bare monoclinic HfO2(-111), surface Hf atom (bonded to 6 O, and to F of the adsorbate; 0.8 Å below the adsorbate-free surface's top heavy atom) beside the adsorbed product of the step MoF6 → MoF5* + F*, coverage 0.76 per nm²
functional: HSE06 ΔSCF on r²SCAN+rVV10 geometries
remark: its lab check passed, but had no case like this; its calibration, in a metal, may not carry over; the product may have lower forms; less sure for a transition metal in a compound
core-level Hf 4f7/2 binding energy (from the vacuum level of the adsorbate-free surface, calibrated to one measured line): 21.68 eV